crystal	space group	functional	remark	result
BiSrRb	P-62m	r2SCAN+rVV10	-	calculated minimum direct band gap 0.37 eV
natroxalate (Na$_{2}$C$_{2}$O$_{4}$)	-	HSE06	-	calculated minimum direct band gap 5.20 eV
SmMoO4Cl	C2/m	HSE06	4f levels left out	calculated minimum direct band gap 4.42 eV
ReNaO$_{4}$	Cmcm	HSE06	-	calculated minimum direct band gap 5.94 eV
SbBr4Cl	Cmcm	HSE06	-	calculated minimum direct band gap 1.60 eV
BaRa$_{3}$O$_{4}$	P-6m2	HSE06	-	calculated minimum direct band gap 3.68 eV
Ba2Hf3O8	Cmmm	r2SCANh	-	calculated minimum direct band gap 5.02 eV; calculated band gap with SOC 4.79 eV; crystallographic density D$_{x}$ 8.43 g/cc; energy relative to competing phases 60 meV/atom
Lu2CuO4	Cmce	r²SCAN	-	calculated minimum direct band gap 1.22 eV